DFT results

- Li2In2GeS6 (space group No. 9), free holes: r²SCAN with spin–orbit coupling Seebeck coefficient at 600 K and a carrier concentration of 1e+18 cm⁻³ 698 uV/K, Seebeck coefficient at 600 K and a carrier concentration of 1e+19 cm⁻³ 501 uV/K, Seebeck coefficient at 600 K and a carrier concentration of 1e+20 cm⁻³ 307 uV/K, Seebeck coefficient at 600 K and a carrier concentration of 1e+21 cm⁻³ 138 uV/K